Calculated properties

formula, symmetry, system, functional, remark, result, experiment
Zr₂TaSiC₄, No. 156, "biaxial ε∥ = +1.5%, (112̄0) plane", MACE-MPA-0 (machine-learned potential), -, lowest ω_opt(Γ) (< 0 if imaginary) 60.16 1/cm, -
Ca₂AlTaO₆, No. 225, in the unit cell of Sr₂AlTaO₆, GAM, -, lowest ω_opt(Γ) (< 0 if imaginary) -174.9 1/cm, -
Ti₅Pd, No. 123, -, r2SCAN, -, lowest ω_opt(Γ) (< 0 if imaginary) 88.48 1/cm, -
La3BiAs2, Immm, -, HSE06, -, lowest ω_opt(Γ) (< 0 if imaginary) 65.45 1/cm, -
TiAgAl₃, No. 156, -, HSE06, -, lowest ω_opt(Γ) (< 0 if imaginary) 125.5 1/cm, -
FeP₂ (iron diphosphide), No. 140, -, r2SCAN, -, lowest ω_opt(Γ) (< 0 if imaginary) 152.8 1/cm, -
YAu₂Ge₂, No. 139, -, PBEsol, -, lowest ω_opt(Γ) (< 0 if imaginary) 21.40 1/cm, -
Rb₂NaAgTiSe₄, No. 21, at a pressure of 2 GPa, PBEsol, -, lowest ω_opt(Γ) (< 0 if imaginary) 17.48 1/cm, -
TaRh2B4, Immm, +1.5% uniaxial strain along [001], r2SCAN, -, lowest ω_opt(Γ) (< 0 if imaginary) 112.5 1/cm, -
Cu₃Sn₄, No. 12, -, HSE06, -, lowest ω_opt(Γ) (< 0 if imaginary) 62.88 1/cm, -
La₃In₂Ga, No. 164, "ε_[112̄0] = -0.75%, uniaxial", PBEsol, -, lowest ω_opt(Γ) (< 0 if imaginary) 59.25 1/cm, -
TiZn₂Si, No. 123, "biaxial ε∥ = +1%, (001) plane", HSE06, -, lowest ω_opt(Γ) (< 0 if imaginary) 153.6 1/cm, -
SrBi₂In₂O₇, No. 155, -, r2SCAN, -, lowest ω_opt(Γ) (< 0 if imaginary) -80.20 1/cm; ε∞ (isotropic average) 3.683; long-wavelength refractive index n∞ averaged over polarisation directions 1.919; birefringence (ne − no) -0.157, -
Sc3AgZn3Si2, P-62m, -, PBEsol, -, "lowest ω_opt(Γ) (< 0 if imaginary) 116.7 1/cm; phonon-limited in-plane resistivity ρab at 300 K 31.05 μΩ·cm; ρc (phonon-limited, 300 K) 15.40 μΩ·cm; total EPC strength λ 0.128; electron MFP at 300 K 14.59 nm", -
Nb₂AuB₂, No. 65, -, PET-OMAD-S (machine-learned potential), -, lowest ω_opt(Γ) (< 0 if imaginary) 92.79 1/cm, -
Al₂Ni₃In, No. 166, -, PET-OMat-S (machine-learned potential), -, lowest ω_opt(Γ) (< 0 if imaginary) -86.68 1/cm, -
AuPd, No. 141, -, r2SCAN, -, lowest ω_opt(Γ) (< 0 if imaginary) 106.9 1/cm, -
Sc₃PtNi₂, No. 123, -, PBEsol, -, "lowest ω_opt(Γ) (< 0 if imaginary) 79.77 1/cm; phonon-limited in-plane resistivity ρab at 300 K 10.54 μΩ·cm; ρc (phonon-limited, 300 K) 11.49 μΩ·cm; total EPC strength λ 0.322; electron MFP at 300 K 7.552 nm", -
BaCaSn₂O₆, No. 44, -, rigid-ion Morse (force field), -, lowest ω_opt(Γ) (< 0 if imaginary) -54.18 1/cm, -
SnS2, Fd-3m, +3.6% shear strain between [001] and [110], r2SCAN, -, lowest ω_opt(Γ) (< 0 if imaginary) 61.74 1/cm; ε∞ (isotropic average) 6.389; long-wavelength refractive index n∞ averaged over polarisation directions 2.528, "unstrained SnS2 (P-3m1): electronic permittivity = 7.6 (in the basal plane, infrared reflectivity), refractive index = 2.85 (at 589 nm, middle principal value)"
VFe4AlSn2, R-3m, -, PBEsol, -, lowest ω_opt(Γ) (< 0 if imaginary) 122.2 1/cm, -
Cu2CdGeSSe3, Cm, -, r2SCAN, -, lowest ω_opt(Γ) (< 0 if imaginary) 50.13 1/cm, -
Na₄RaP₂, No. 166, "uniaxially strained by -3% along [11̄00], zero transverse strain", PET-MAD-S 1.6+D3(BJ) (machine-learned potential), -, lowest ω_opt(Γ) (< 0 if imaginary) 43.39 1/cm, -
B₅PAs₂Sb₂, No. 44, -, r2SCAN, -, lowest ω_opt(Γ) (< 0 if imaginary) 100.8 1/cm, -
Ni2Cu3, C2/m, -, PBEsol, -, lowest ω_opt(Γ) (< 0 if imaginary) 180.1 1/cm; total EPC strength λ 0.065; electron MFP at 300 K 32.00 nm, -
TaNbCo₂Si₂, No. 115, "biaxially strained by +1.5% in the (001) plane, cell otherwise fixed", r2SCAN, -, lowest ω_opt(Γ) (< 0 if imaginary) 143.8 1/cm; ε∞ (isotropic average) 19.35; long-wavelength refractive index n∞ averaged over polarisation directions 4.399, -
AgTl2TaO4, Cm, on the lattice of KTl2TaO4, HSE06, -, lowest ω_opt(Γ) (< 0 if imaginary) -29.75 1/cm, -
cubic yttrium(III) oxide, -, -, LC-ωPBE+SOC, -, lowest ω_opt(Γ) (< 0 if imaginary) 114.7 1/cm, -
NiPtAl2, P4/mmm, "+1.6% uniaxial strain along [001], other dimensions held", HSE06, -, lowest ω_opt(Γ) (< 0 if imaginary) 82.63 1/cm, -
CsLiSe, No. 131, -, PBEsol, -, lowest ω_opt(Γ) (< 0 if imaginary) -146.8 1/cm; ε∞ (isotropic average) 4.242; long-wavelength refractive index n∞ averaged over polarisation directions 2.060, -
Ba₂V₂Se₂OF₂, No. 139, -, MACE-MPA-0 (machine-learned potential), not the ground state, lowest ω_opt(Γ) (< 0 if imaginary) 80.80 1/cm, -
V₅Ge, No. 65, -, MACE-MPA-0 (machine-learned potential), -, lowest ω_opt(Γ) (< 0 if imaginary) 118.8 1/cm, -